First-principles data

Task: estimate the r²SCAN result for Rh4Mn2TiGe (P4/nmm).
Answer: formation energy -0.67 eV/atom

Task: estimate the r²SCAN result for HfPtSi (P21/m).
Answer: formation energy -1.16 eV/atom

Task: estimate the r²SCAN result for NpBa2FrO6 (P21) (non-spin-polarized).
Answer: formation energy -2.85 eV/atom

Q: What does r2SCAN+U+rVV10 give for vanadium trichloride (Fddd)?
A: The formation energy is -1.49 eV/atom.
When VCl3 (R-3) is measured, the formation enthalpy is -1.505 eV/atom (298 K).

Q: What does r2SCAN+U give for MnNi4O5 (R-3m)?
A: The formation energy is -1.38 eV/atom.

Q: What does r2SCAN+rVV10 give for Rb2MgHgBr6 (C2/m)?
A: The formation energy is -1.48 eV/atom.

Task: estimate the r²SCAN result for BiTl5O4 (P1) (non-spin-polarized).
Answer: formation energy -0.78 eV/atom

Q: What does PBE give for lead monosulfide (Cmcm)?
A: The formation energy is -0.51 eV/atom.
Measurements on PbS (cubic, Fm-3m) find a formation enthalpy of -98.3 kJ/mol (298 K).

Task: estimate the r2SCAN+rVV10 result for CsRb2Au3As2 (R-3m).
Answer: formation energy -0.58 eV/atom

Q: What does r²SCAN give for europium oxide hydroxide (R-3m)?
A: The formation energy is -2.37 eV/atom.

Q: What does r2SCAN+rVV10 give for PtCs2Cl2F4 (I4/mmm)?
A: The formation energy is -2.14 eV/atom.

Task: estimate the r2SCAN+U+rVV10 result for ThMnNa3Cl9 (C2/m).
Answer: formation energy -2.12 eV/atom

Task: estimate the PBE result for NbBaLiS4 (I-4).
Answer: formation energy -1.39 eV/atom

Q: What does r2SCAN+rVV10 give for Cs2LaIO6 (R-3m)?
A: The formation energy is -1.85 eV/atom.

Q: What does r2SCAN+rVV10 give for ThTeSe2 (P21/m)?
A: The formation energy is -1.48 eV/atom.

Task: estimate the PBE result for TiCrN2 (Imm2).
Answer: formation energy -1.04 eV/atom